Calculated properties

Within r²SCAN + Landauer transport, Sn at the Σ5 [001] symmetric tilt grain boundary with (210) boundary plane in fcc Rh (sitting substitutionally on Rh positions, solute excess counted as 6.19 solute atoms per nm²) (remark: this method missed its lab check on pure metals' clean boundaries; may not be converged) is found to have a specific resistance added to the clean boundary's of 0.322 fΩ m², a specific resistance of 0.631 fΩ m², a mean electron reflection probability of 59.8 % and a Landauer conductance per area of 0.9477 ×10¹⁵ S/m². hcp Ru asymmetric 64° GB (8 -9 1 12)/(3 2 -5 -18) with interstitial O (site 30 of 159, sorted from most to least stable with an ML potential, 0.8 solute atoms nm⁻²) was studied in PBEsol + Landauer transport (remark: the same calculation in r2SCAN missed its lab check on pure metals' clean boundaries), where its specific resistance added to the clean boundary's equals 0.026 fΩ m², its specific resistance equals 0.718 fΩ m², its mean electron reflection probability (incident from the (8 -9 1 12) grain) equals 54.3 %, its mean electron reflection probability (incident from the (3 2 -5 -18) grain) equals 56.1 % and its Landauer conductance per area equals 0.7693 ×10¹⁵ S/m². Within LAK + Landauer transport, interstitial O at the asymmetric 33.6° grain boundary (-2 -13 5)/(-3 -3 2) (Σ33) in bcc Mo (site ranked 2 of 90 from the most stable by a learned potential, 0.72 solute atoms per nm²) (remark: the same calculation in r2SCAN missed its lab check on pure metals' clean boundaries) is found to have a specific resistance added to the clean boundary's of 0.056 fΩ m², a specific resistance of 0.943 fΩ m², a mean electron reflection probability (incident from the (-2 -13 5) grain) of 52.8 %, a mean electron reflection probability (incident from the (-3 -3 2) grain) of 52.3 % and a Landauer conductance per area of 0.5570 ×10¹⁵ S/m². Ru at the Σ5 (210)[001] symmetric tilt grain boundary in fcc Ir (substituting for Ir, 3.03 solute atoms per nm²) was studied in r²SCAN + Landauer transport (remark: this method missed its lab check on pure metals' clean boundaries; the solute hardly binds there; the solute's site lies off the boundary plane; may not be converged), where its specific resistance added to the clean boundary's equals 0.066 fΩ m², its specific resistance equals 0.522 fΩ m², its mean electron reflection probability equals 51.7 % and its Landauer conductance per area equals 0.9902 ×10¹⁵ S/m². Within LDA + Landauer transport, Co at the (114)[1-10] Σ9 STGB of fcc Cu (sitting substitutionally on Cu positions, solute excess counted as 3.69 solute atoms per nm²) (remark: the same calculation in r2SCAN missed its lab check on pure metals' clean boundaries; a lower structure may exist; the solute hardly binds there; the solute's site lies off the boundary plane; the functionals differ widely on the added resistance; what a magnetic solute adds depends strongly on the functional; may not be converged) is found to have a specific resistance added to the clean boundary's of 0.178 fΩ m², a specific resistance of 0.293 fΩ m², a mean electron reflection probability of 25.0 % and a Landauer conductance per area of 0.8528 ×10¹⁵ S/m². a CsCl-type NiAl bicrystal with Cl-for-Ni substitution at its Σ5 (210)[001] symmetric tilt boundary (areal solute density 5.45 atoms/nm²) was studied in LAK + Landauer transport (remark: the same calculation in r2SCAN missed its lab check on pure metals' clean boundaries; the solute changed the boundary's structure; may not be converged), where its specific resistance added to the clean boundary's equals 1.28 fΩ m², its specific resistance equals 2.13 fΩ m², its mean electron reflection probability equals 68.4 % and its Landauer conductance per area equals 0.3206 ×10¹⁵ S/m². the Ni_Si substitutional defect at the (101) twin boundary of MnP-type NiSi (areal solute density 1.98 atoms/nm²) was studied in r²SCAN + Landauer transport (remark: this method missed its lab check on pure metals' clean boundaries; a lower structure may exist; may not be converged), where its specific resistance added to the clean boundary's equals 1.09 fΩ m², its specific resistance equals 2.76 fΩ m², its mean electron reflection probability equals 63.3 % and its Landauer conductance per area equals 0.2290 ×10¹⁵ S/m². Ti substituting for Ru at the Σ3 (111)[1-10] symmetric tilt grain boundary in CsCl-type RuAl (areal solute density 1.62 atoms/nm²) was studied in LAK + Landauer transport (remark: the same calculation in r2SCAN missed its lab check on pure metals' clean boundaries; may not be converged), where its specific resistance added to the clean boundary's equals 0.32 fΩ m², its specific resistance equals 1.85 fΩ m², its mean electron reflection probability equals 71.9 % and its Landauer conductance per area equals 0.3891 ×10¹⁵ S/m². Cu substituting for Sc at the Σ11 (113)[1-10] symmetric tilt grain boundary in L12 Al3Sc (areal solute density 1.81 atoms/nm²) was studied in PBEsol + Landauer transport (remark: the same calculation in r2SCAN missed its lab check on pure metals' clean boundaries; may not be converged), where its specific resistance added to the clean boundary's equals -0.16 fΩ m², its specific resistance equals 1.56 fΩ m², its mean electron reflection probability equals 47.2 % and its Landauer conductance per area equals 0.3034 ×10¹⁵ S/m².